Relaxed structures from a DFT study of Al on Sn's site next to Al on Sn's site in SnO2 (P42/mnm)

They can include metastable forms, forms that only their symmetry keeps from distorting, and reference structures, such as a clean host or a free molecule. Many lattices were held, and may come from another functional. Learned potentials proposed many of the starting structures, and made any amorphous part.

A supercell with the defect (2 Al, 80 O and 38 Sn atoms, charge -1, net moment 1 μB), relaxed in HSE06:
120
Lattice="9.5191 -4.7596 -6.4013 -4.7596 -9.5191 6.4013 -9.5191 4.7596 -6.4013" pbc="T T T"
O 0.86 -0.873 -11.304
O -3.254 1.498 -9.729
O 1.431 -3.278 -9.609
O -1.468 -1.431 -9.615
Sn 0.028 -0.04 -9.632
O -3.858 -5.7 -7.986
O -0.938 -3.832 -8.002
O 3.846 -3.812 -7.995
Sn -2.406 -2.375 -8.001
Sn 2.376 -2.38 -7.999
O -3.832 -0.887 -8.008
O 0.917 -0.928 -8.001
O -5.674 0.965 -8.016
O -3.385 -8.125 -6.38
O -1.468 -6.25 -6.41
O 3.322 -6.195 -6.406
Sn -4.802 -4.796 -6.385
Sn -0.02 -4.766 -6.402
Sn 4.799 -4.701 -6.384
O -3.329 -3.307 -6.407
O 1.436 -3.296 -6.402
O -1.474 -1.464 -6.397
O -6.22 -1.424 -6.403
Sn -4.764 0.048 -6.405
Sn -0.016 -0.002 -6.393
O -8.048 1.44 -6.4
O -3.278 1.472 -6.428
O 6.23 -3.24 -6.274
O -5.729 -8.552 -4.922
O -0.912 -8.611 -4.799
O 3.842 -8.603 -4.803
Sn -2.403 -7.182 -4.827
Sn 2.406 -7.114 -4.8
Sn 7.16 -7.11 -4.828
Al -7.246 -7.02 -4.808
O -3.808 -5.67 -4.803
O 0.917 -5.676 -4.802
O 5.67 -5.689 -4.8
O -5.657 -3.796 -4.795
O -0.947 -3.849 -4.803
O 3.8 -3.84 -4.799
Sn -7.13 -2.365 -4.799
Sn -2.418 -2.394 -4.795
Sn 2.359 -2.371 -4.797
O -8.608 -0.924 -4.795
O -3.845 -0.9 -4.806
O 0.904 -0.917 -4.783
O -5.683 0.963 -4.793
Sn -7.181 2.427 -4.812
O -6.234 -6.253 -3.328
O -1.484 -10.95 -3.204
Sn 0.024 -9.527 -3.191
Sn 4.764 -9.526 -3.195
O -3.329 -8.072 -3.217
O 1.472 -8.051 -3.204
O 6.227 -8.056 -3.213
O -1.466 -6.245 -3.212
O 3.321 -6.193 -3.196
Sn -9.498 -4.771 -3.213
Sn -4.783 -4.79 -3.213
Sn -0.019 -4.764 -3.201
Sn 4.795 -4.698 -3.214
O -8.054 -3.285 -3.196
O -3.314 -3.294 -3.173
O 1.431 -3.289 -3.193
O -10.997 -1.472 -3.178
O -1.465 -1.459 -3.208
O -6.214 -1.43 -3.195
Sn -9.54 -0.007 -3.197
Sn -4.75 0.032 -3.199
O -3.27 1.461 -3.168
Sn -0.014 -0.004 -3.14
Sn -7.115 -7.143 -1.687
O 0.944 -10.46 -1.596
O -5.668 -8.615 -1.635
O -0.911 -8.608 -1.592
O 3.839 -8.598 -1.596
Sn -2.377 -7.154 -1.604
Sn 2.395 -7.124 -1.604
O -8.576 -5.679 -1.61
O -3.846 -5.702 -1.609
O 0.912 -5.685 -1.604
O -10.44 -3.853 -1.601
O -5.689 -3.852 -1.605
O -0.927 -3.834 -1.595
Sn -11.949 -2.437 -1.574
Sn -7.124 -2.365 -1.596
Sn -2.354 -2.331 -1.578
Sn 2.35 -2.344 -1.596
O -8.598 -0.91 -1.598
O -3.824 -0.881 -1.588
Sn 2.436 -11.944 -1.504
O 0.896 -0.907 -1.521
Al 0.037 -0.049 -0.07
O -1.466 -10.973 0.004
Sn 0.038 -9.549 0.011
O -3.303 -8.069 -0.001
O 1.473 -8.052 0
O -10.96 -6.219 0.002
O -6.203 -6.232 -0.026
O -1.463 -6.219 -0.001
Sn -9.5 -4.763 -0.003
Sn -4.753 -4.765 -0.006
Sn -0.001 -4.759 -0.001
O -8.05 -3.288 0.004
O -3.29 -3.292 -0.007
O -1.41 -1.38 0.017
O 3.253 -10.983 0.127
O 0.949 -10.456 1.61
O -5.679 -8.601 1.618
O -0.907 -8.598 1.595
Sn -2.373 -7.15 1.606
Sn -7.121 -7.139 1.606
O -8.578 -5.682 1.604
O -3.832 -5.687 1.599
O -0.927 -3.838 1.599
O -1.475 -10.962 3.2
O -3.309 -8.077 3.198
O -6.198 -6.238 3.235
O -5.641 -8.642 4.903
